HSE06 gives a F interstitial in orthorhombic ordered Mg$_{0.5}$Zn$_{0.5}$O (Pmc2$_1$, No. 26) (atomically ordered alloy) a d$_{NN}$(F–Mg) at q = -1 of 1.97 Å.